Computed values

bare Ir(111), surface Ir atom (bonded to 9 Ir, and to F of the adsorbate; level with the adsorbate-free surface's top heavy atom; Ir-Ir 2.65 to 2.77 Å, Ir-adsorbate F 2.20 Å; one of 2 alike) beside the adsorbed product of the step WF6 → WF5* + F*, coverage 0.98 per nm²
functional: PBEsol ΔSCF on r2SCAN+rVV10 geometries
remark: its lab check passed, but had no case like this; the product may have lower forms
Ir 4f7/2 core-level binding energy relative to E$_F$ (calibrated against one experimental peak): 60.56 eV
ΔE$_B$(Ir 4f7/2) relative to the substrate line: -0.25 eV